DFT results

compound & space group & functional & result \\
\hline
monoclinic LaSbO₂Cl₂ & No. 6 & r²SCAN & magnetization M 0.00 μB per atom \\
MoAl3B8 & Fmmm & a learned potential, quasi-harmonic to first order, on a structure that the potential relaxed and DFT didn't & α_L (directional avg., 300 K, ML potential) 8.7 ppm/K; MLIP-predicted mean CLTE, 300 K to 1000 K 11.0 ppm/K; thermodynamic Grüneisen parameter at room temperature computed with a machine-learned interatomic potential 1.81; (∂P/∂T)_V at room temperature from a machine-learned interatomic potential 5.55 MPa/K; MLIP-predicted coefficient of thermal expansion α_a at room temperature 6.1 ppm/K; linear thermal expansion coefficient along the b axis at room temperature from a machine-learned potential 6.3 ppm/K \\
tetragonal Ba₂PoO₄ & No. 139 & r2SCAN+rVV10 & cell volume per atom 18.6 A^3/atom \\
CsBi2ClF6 & C2/m & r2SCAN+rVV10 & magnetization M 0.00 μB per atom \\
hexagonal Ba₂Mo₃As₃ & No. 187 & r2SCAN+rVV10, from the Fermi surface & mean plasma frequency 1.76 eV \\
rhombohedral LiGe₂P₂ & No. 166 & r2SCAN+rVV10 & density ρ 3.90 g cm⁻³; E_hull (compound itself excluded from the hull) 55 meV atom⁻¹; cohesive energy 3.59 eV atom⁻¹; density of states at the Fermi energy 0.25 per eV per atom \\
trigonal Ba₂Cu₃Ag & No. 164 & r²SCAN & magnetization M 0.00 μB per atom \\
tetragonal BiThTe & No. 129 & r2SCAN+rVV10, from the optical spectrum & free-carrier plasma energy 4.36 eV \\